formula & space group & system & theory & result & observed \\
\hline
indium phosphide & - & ε$_{biax}$ = -2% in the (110) plane & PBEsol & D$_{calc}$ 4.881 g cm⁻³; avg. NN distance r$_{NN}$ 2.518 Å; d$_{min}$(P–first shell) 2.518 Å; longest P–neighbour distance in the first coordination sphere 2.535 Å; out-of-plane strain ε$_{⊥}$ for the (110) orientation 1.535 % & unstrained InP (F-43m): density = 4.787 g/cm³ (300 K) \\
rock-salt barium sulfide & Fm-3m, cubic & 0.5 GPa & GW (G0W0@PBE) & calculated min. direct gap 3.600 eV & BaS (NaCl structure, Fm-3m) at ambient pressure: smallest direct gap = 3.94 eV (2 K, at X) \\
Ag$_{2}$CuAl & P3m1, trigonal & - & PET-OMat-S (machine-learned potential) & polycrystalline shear modulus in the Voigt-Reuss-Hill approximation 24.14 GPa; VRH-averaged elastic modulus E 66.95 GPa; C$_{11}$ 127.9 GPa; C$_{12}$ 90.04 GPa; C$_{13}$ 71.95 GPa; C$_{33}$ 166.6 GPa & - \\
Ru$_{3}$Cu & P-6m2, hexagonal & - & r2SCAN & θ$_{D}$ from the mean sound velocity 468.4 K & - \\